Simulation summary

| Crystal | Symmetry | Functional | Lowest zone-center optical phonon frequency (negative if imaginary) [1/cm] |
|---|---|---|---|
| Li2TaSbO6 | R3 | DFT-PBEsol | 178.1 |
| zirconium nitride | P6<sub>3</sub>/mmc | DFT-r2SCAN | 177.7 |
| ZrVWC2 | R3m | PET-OMAD-S (machine-learned potential) | 103.3 |
| Al4SbAs3 | P-43m | PET-MAD-S 1.6+D3(BJ) (machine-learned potential) | 84.33 |